{"formula": "diamond (carbon)", "case": "point defect Liᵢ, charge -1", "xc": "r2SCAN", "on-site force constant of Li (softest direction) [eV/Å²]": 18.5, "on-site force constant of Li (intermediate direction) [eV/Å²]": 20.5, "on-site force constant of Li (stiffest direction) [eV/Å²]": 37.2}